IrPd3Ni4Si8 (space group Cm), neutral Pd vacancy (next to 2 Ni, 2 Pd and 6 Si), 32-atom cell by HISS → density of states within about 0.4 eV of the Fermi level 0.204 states/eV per atom
TiHf<sub>2</sub>N<sub>2</sub> (space group C2/m, No. 12) by optB88-vdW → density of states within about 0.4 eV of the Fermi level 0.438 states/eV per atom